Calculated properties

In3AsS3 (space group R3m) | DFT-r2SCAN | volume: 27 Å³/atom
chalcopyrite lithium gallium telluride | PBEsol, with HSE06's band energies | acoustic phonons' share of the electrons' resistance, to the nearest 5%: 5 % | momentum relaxation time of electrons: 17 fs | electron mobility from full matrix elements, along the best axis: 41 cm²/(V s) | size of the Seebeck coefficient with 10¹⁸ electrons per cm³, by that model: 470 μV/K | electrons' density-of-states mass on HSE06's bands: 1.41 mₑ | electron mobility in the basal plane, where the crystal is tetragonal, trigonal or hexagonal: 41 cm²/(V s)